compound	symmetry	functional	remark	energy of mixing from Fe2Co5Ni5 and Fe2Co5Pd5 in the C2/m structure [meV/atom]
Fe2Co5Ni4Pd	C2/m	r²SCAN	doubtful: it includes the strain energy of another functional's geometry	6.145